Calculated properties

Mg2Ge3O8 in C2/m
functional: HSE06 hybrid DFT
calculated minimum direct band gap: 5.60 eV

UAlGe2 in P4/mmm
functional: r2SCAN meta-GGA
formation energy: -0.4 eV atom⁻¹

Rb3GdBr6 in C2
functional: HSE06 hybrid DFT
calculated minimum direct band gap: 5.63 eV

La2O in R-3m
functional: r2SCAN+rVV10
remark: the magnetic order is undecided
maximum magnetic moment on an individual atom: 0.02 μ_B
μ_0M_s: 0.03 T
absolute value of the spin polarization at EF: 11 %

HfTaTc2(110) surface in Fm-3m
functional: r2SCAN meta-GGA
E_surf: 2.8 J m⁻²

V5SiB2 in I4/mcm
functional: r2SCAN meta-GGA
width of the hyperbolic energy window: 0.00 eV
chroma C*: 3
CIELAB lightness: 77
CIELAB red–green component: 3
yellowness (b*): 1
minimum principal-axis plasma energy ħω_p,min: 2.93 eV

InGeO2 in R-3m
functional: r2SCAN meta-GGA
volume per atom: 15 Å3/atom

Sm2Pd2In in P4/mbm
functional: r2SCAN meta-GGA
electron-phonon resistivity at 300 K: 39 μΩ-cm

CaCd2ZnSe4 in I-4
functional: HSE06 hybrid DFT
calculated minimum direct band gap: 2.32 eV
calculated SOC-corrected band gap: 2.19 eV

Al2GeSe in Pna21, temperature: 300
functional: r2SCAN meta-GGA
lattice thermal conductivity κL in the c direction at 300 K from the phonon BTE with the r2SCAN functional: 18.97 W/m-K

BaGd2NiO5 in Immm
functional: r2SCAN+U
density: 7.73 g/cm³
E_hull (compound itself excluded from the hull): -1 meV atom⁻¹

ZrCuSn in Pnma
functional: r2SCAN meta-GGA
density: 8.12 g/cm³
E_hull (compound itself excluded from the hull): -28 meV atom⁻¹
cohesive energy (E_coh): 4.71 eV atom⁻¹
total DOS at the Fermi energy: 0.38 per eV per atom

Zr5Sn3N in P63/mcm
functional: r2SCAN meta-GGA
ρph(300 K) along the best-conducting direction (r2SCAN): 52.10 μΩ-cm
ρ_max/ρ_min over crystal directions in r2SCAN: 2.08
phonon-limited electrical resistivity at 77 K from the Ziman formula: 12.87 μΩ-cm
temperature coefficient of the phonon-limited resistivity at 300 K in r2SCAN: 0.366 % per K
Drude mean free time of electrons at 300 K from the r2SCAN functional: 9.9 fs
plasma energy ħω_p (r2SCAN): 2.50 eV

Tl5Bi in C2/m
functional: r2SCAN+rVV10
volume per atom: 30 Å3/atom

HgGe(PO4)2 in C2/m
functional: HSE06 hybrid DFT
ε∞: 2.82
frequency of the lowest Γ-point optical mode: 63 cm-1
max. Gamma-point phonon frequency (incl. LO/TO splitting): 1238 cm-1

AlAsO3 in Pnma, temperature: 300
functional: r2SCAN meta-GGA
lattice thermal conductivity κL in the c direction at 300 K from the phonon BTE with the r2SCAN functional: 4.99 W/m-K